{"formula": "amorphous Si3N4 surface with 4.3 NH2 nm⁻² and 4.3 NH nm⁻²", "case": "reaction [C2H3O2]* + Ru(acac)3 → acac* + [C2H3O2]Ru(acac)2 (Ru(acac)3 = tris(acetylacetonato)ruthenium) at a full inhibitor layer of acetic acid (bound by AcOH + NH2* → C2H3O2* + NH3; 4.3 per nm²), 1.16 nm² cell, gas at 10 Pa", "xc": "transition-state theory on optB88-vdW//r2SCAN+rVV10", "remark": "not checked against measurements; crowded by its periodic images; from a constrained structure, not a true saddle; its edge-sharing tetrahedra may be unusually reactive; one patch of a glass that a learned potential made; the final products' energy is unknown; the slab has a lower form; with estimated vibrations", "log10 of the net turnover frequency in s⁻¹ at 150 °C, neglecting competing reactions": -38.7, "log10 of the net turnover frequency in s⁻¹ at 250 °C, neglecting competing reactions": -32.0, "log10 of the net turnover frequency in s⁻¹ at 350 °C, neglecting competing reactions": -27.5}
{"formula": "H-passivated Si(100)-2×1 with each dimer atom bonded to one H", "case": "reaction Mo(MeCp)(CO)2(NO) → Mo(CO)2(NO)* + MeCp* (opening one of the surface's Si-Si bonds; Mo(MeCp)(CO)2(NO) = dicarbonyl(methylcyclopentadienyl)(nitrosyl)molybdenum), 1.18 nm² cell, gas at 10 Pa", "xc": "transition-state theory on r2SCAN+rVV10", "remark": "this method missed its lab check on sticking probabilities; a lower path may exist; the product can fall back, so it assumes a further step that takes 1 s; with estimated vibrations", "log10 of the net turnover frequency in s⁻¹ at 150 °C, neglecting competing reactions": -36.1, "log10 of the net turnover frequency in s⁻¹ at 250 °C, neglecting competing reactions": -31.9, "log10 of the net turnover frequency in s⁻¹ at 350 °C, neglecting competing reactions": -29.1, "log10 of the net turnover frequency in s⁻¹ at 450 °C, neglecting competing reactions": -27.0}